First-principles data

Compound & System & Theory & Remark & A$_{iso}$(¹⁷⁷Hf) [MHz] & ¹⁷⁷Hf anisotropic hyperfine parameter b (A∥ = a + 2b) [MHz] \\
\hline
baddeleyite-type hafnium oxide & Ta$_\text{Hf}$-N$_\text{O}$, charge +1, spin 1/2, on the O site with 3 Hf at a mean 2.08 Å, about C1 symmetry, nucleus: Hf with 6 O at 2.03 to 2.24 Å and 1 N at 2.22 Å, 2.22 Å from the atom with the most spin & PBEsol on HSE06 geometries & hardly checked against measurements for such a metal; this charge is never the stable one; the isotropic part lacks core polarization & -13.6 & -0.43 \\